formula	symmetry	functional	CBM effective mass [m_e]
KGeP	#186	r2SCAN+rVV10	0.33
AgIn2Te3I	P1	r2SCAN+rVV10	0.19
SrBe2N2	I4/mcm	r²SCAN	0.42
tetragonal silicon(IV) sulfide	#122	r²SCAN	0.53
KHSe	R3m	r2SCAN+rVV10, without spin-orbit coupling	0.35
Cd2AsI	I-42d	r2SCAN+rVV10	0.12
Sr3PbSe2S2	#139	r²SCAN	0.24
KMo2SbO8	#2	r²SCAN	6.21
Ba2Mg(BO3)2	#166	r²SCAN	1.00
TlBa2Nb3O10	#123	r²SCAN	0.45
orthorhombic Sr2Ge	Pnma	r2SCAN+rVV10	0.29
Li2O	Fm-3m	r²SCAN	0.52